* Rb<sub>3</sub>SbTe<sub>4</sub> (R3c), start: HSE06: G0W0@HSE06 (with r²SCAN's spin-orbit coupling added) min. E<sub>g</sub>^dir (G0W0+SOC, HSE06 start) 2.00 eV, excess of the smallest direct quasiparticle bandgap over the fundamental one in one-shot GW from HSE06, with spin–orbit interaction 0.00 eV